First-principles data

When an O atom (bonded to 2 In and 2 Zn at 1.86 to 2.22 Å) in a-In–Ga–Zn–O with cation ratio In:Ga:Zn = 2:1:1 (melt-quench model no. 4, without defects) is calculated with r2SCAN with semicore states (remark: such values missed their lab check; a learned potential made the glass), the quadrupole coupling C_Q of ¹⁷O is -2.00 MHz.